Calculated properties

formula & space group & case & theory & remark & result \\
\hline
orthorhombic lanthanum rhodate & - & vacant oxygen site, Wyckoff 8d, x = 0.2, y = 0.55, z = 0.7 & r2SCAN with HSE06 band edges & further charges may be stable & unpaired electrons (charge 0) 0.00; unpaired electrons (charge -1) 1 \\
Lu2WO6 & P212121 & F on O's site, site 4a at 0.09 0.84 0.03 & r2SCAN with HSE06 band edges & - & emission width at 300 K (hole capture at charge 0) 0.68 eV \\
C10H8Dy2N4O14S & C2/c & N vacancy, site 8f at 0.11 0.29 0.11, in equilibrium with the phases into which the crystal would decompose & r2SCAN+rVV10 with HSE06 band edges & - & formation energy with Fermi level in mid gap 3.54 eV \\
K2NaNiF6 & I4/mmm & (110) surface, ending in NaNiF4 over F and, on the other side, ending in F over 2 K & r2SCAN+U & - & mean surface energy 0.45 J/m²; mean tensile surface stress averaged over directions 0.6 N/m \\
Ti3Al0.75Ga0.25 & No. 194 & disordered solid solution & r2SCAN & - & energy of formation -0.31 eV per atom \\
perovskite calcium zirconium sulfide & No. 62 & antisite calcium on the zirconium sublattice, growth conditions most conducive to defect formation & r2SCAN with HSE06 band edges & further charges may be stable & formation energy with Fermi level in mid gap 1.52 eV \\
zircon (ZrSiO4) & - & yttrium replacing zirconium paired with hydrogen at an interstitial site & HSE06 & - & binding energy (positive if they attract) (Fermi level at the valence band's top) 0.14 eV; binding energy (positive if they attract) (Fermi level at mid-gap) 0.46 eV; binding energy (positive if they attract) (Fermi level at the host's own trapped electron's level) -0.23 eV; binding energy (positive if they attract) (between neutral defects) 5.99 eV \\
Sr4Hf2.286Ti0.714O10 & I4/mmm & random alloy & r2SCAN & - & volume 14.0 Å³ per atom \\